{"compound": "LaAl(BO3)2", "space_group": "R-3", "method": "GW (G₀W₀@r2SCAN)", "calculated VBM–CBM gap [eV]": 8.3}
{"compound": "HoBiBr6", "space_group": "C2", "method": "HSE", "remark": "4f levels left out", "calculated VBM–CBM gap [eV]": 4.4}
{"compound": "Ni9PdPt2", "space_group": "P4/mmm", "method": "HSE", "calculated VBM–CBM gap [eV]": 0.0}
{"compound": "AgPO4", "space_group": "C2/c", "method": "HSE", "calculated VBM–CBM gap [eV]": 2.4}
{"compound": "ordered Sr0.5Ca0.5P", "space_group": "P-62m", "method": "HSE", "calculated VBM–CBM gap [eV]": 1.1}
{"compound": "MoH2Br8", "space_group": "C2/m", "method": "HSE", "calculated VBM–CBM gap [eV]": 1.0}
{"compound": "InSn3Bi", "space_group": "Pnma", "method": "r2SCAN+rVV10", "calculated VBM–CBM gap [eV]": 0.0}
{"compound": "Zn2TiWO6", "space_group": "R3", "method": "HSE", "calculated VBM–CBM gap [eV]": 0.9}
{"compound": "Rb2VTe2S", "space_group": "P-1", "method": "HSE", "calculated VBM–CBM gap [eV]": 1.9}
{"compound": "Nb9O21(PO4)", "space_group": "C2", "method": "r²SCAN", "calculated VBM–CBM gap [eV]": 2.7}
{"compound": "CmOBr", "space_group": "P4/nmm", "method": "r2SCAN+rVV10", "calculated VBM–CBM gap [eV]": 3.6}
{"compound": "Tl3Sc2SbS6", "space_group": "C2/m", "method": "HSE", "calculated VBM–CBM gap [eV]": 1.2}
{"compound": "Sc3Np(BO3)4", "space_group": "C2", "method": "r²SCAN", "calculated VBM–CBM gap [eV]": 2.0}
{"compound": "CsKAu2", "space_group": "Amm2", "method": "HSE", "calculated VBM–CBM gap [eV]": 0.2}
{"compound": "LiPb2RhO6", "space_group": "P21/c", "method": "r²SCAN", "calculated VBM–CBM gap [eV]": 0.1}
{"compound": "La3AlSe6", "space_group": "Cmc2_1", "method": "HSE", "calculated VBM–CBM gap [eV]": 2.6}
{"compound": "CsLuS2", "space_group": "P6_3/mmc", "method": "r2SCAN+rVV10", "calculated VBM–CBM gap [eV]": 2.4}
{"compound": "K4Ac3US8", "space_group": "R-3m", "method": "r2SCAN+rVV10", "calculated VBM–CBM gap [eV]": 0.5}
{"compound": "C9H10O3", "space_group": "P2_1", "method": "r2SCAN+rVV10", "calculated VBM–CBM gap [eV]": 3.7}
{"compound": "SrScO(AsO4)", "space_group": "C2/c", "method": "HSE", "calculated VBM–CBM gap [eV]": 4.8}
{"compound": "Sr6RuIr2O12", "space_group": "C2/m", "method": "r²SCAN", "calculated VBM–CBM gap [eV]": 0.0}
{"compound": "Cs2HfBi2", "space_group": "Ibam", "method": "HSE", "calculated VBM–CBM gap [eV]": 0.6}
{"compound": "Ba5Sb4", "space_group": "Cmce", "method": "HSE", "calculated VBM–CBM gap [eV]": 0.7}
{"compound": "CsTlMnBr4", "space_group": "P2_1/m", "method": "r2SCAN+U+rVV10", "calculated VBM–CBM gap [eV]": 3.7}